Calculated properties

V_Si near the interface of Si0.5Ge0.5 grown pseudomorphically on Si(001), 0.7 Å into the Si from interface 1, at a site bonded to 1 Ge + 3 Si
functional: HISS
remark: one site in one model; shallow levels aren't counted; the defect moves or rebonds away from this site
charge state with minimum formation energy at the Si0.5Ge0.5 VBM: -1 e
most stable defect charge when the Fermi energy is at the bottom of the Si0.5Ge0.5 conduction band: -2 e